{"formula": "4H-SiC", "sg": "P63mc", "case": "N on C's site next to Ti on Si's site, 4H polytype, charge 0, spin 1/2, on the hexagonal site of C and the quasi-cubic site of Si, about Cs symmetry", "xc": "hybrid DFT (HSE06)", "total spin-up minus spin-down population of the C atoms [electrons]": 0.04, "total spin-up minus spin-down population of the N atoms [electrons]": 0.03, "total spin-up minus spin-down population of the Si atoms [electrons]": 0.08, "total spin-up minus spin-down population of the Ti atoms [electrons]": 0.85}